[r2SCAN meta-GGA] initially adsorbate-free Mo(110) slab with Br added at an areal density of 10.7 nm⁻², recoil ejection of Br from the surface, kick along the outward normal to the Br atom, which has 1 Br-Mo bond to the surface and is outermost, 0.84 nm² cell at 0 K: length of its Br-Mo bond to the surface (before the kick) = 2.67 Å, Bader charge of the kicked Br (before the kick) = -0.53 e, mean Bader charge of the Mo bonded to it (before the kick) = 0.26 e